Simulation summary

Experimentally, CdTe (zincblende, F-43m) has a refractive index of 2.6 (infrared).
Q: What does r2SCAN give for cadmium telluride (CdTe) in #221?
A: The optical reflectivity at a wavelength of 589 nm is 48.46 %, the optical constant n at 589 nm is 2.134, the k (589 nm) is 2.596, the optical constant n at 193 nm is 1.388 and the k (193 nm) is 2.105.

Task: estimate the SevenNet-0 (machine-learned potential) result for monoclinic copper germanium sulfide ((100) plane strained biaxially by -3%).
Answer: atomic volume 18 Å³/atom

Q: What does HSE06 give for Pb1 S1 Se3 Zn3 in #25 (under uniaxial strain of +0.5% in the [010] direction)?
A: The maximum first-shell Zn–neighbour separation r$_{max}$ is 2.685 Å.

Q: What does SCAN0 give for CsMg3CdP3 in Pmm2 (on the lattice of CsMg3CdAs3)?
A: The computed band-gap energy is 2.9 eV.

Task: estimate the PBEsol result for Ti2W2AgCu5 in P4mm.
Answer: atomic volume 14 Å³/atom

Q: What does AM05 give for Pd3 Rh5 W1 in #44?
A: The DOS near E$_F$ (about ±0.2 eV) is 1.032 states/eV per atom.

Q: What does r2SCAN give for Pb1 Sr5 Te6 in #162?
A: The atomic volume is 38 Å³/atom.

Q: What does HSE06+D3(BJ) give for Se4 Te3 in #12 (at p = 6 GPa)?
A: The computed band-gap energy is 0.0 eV.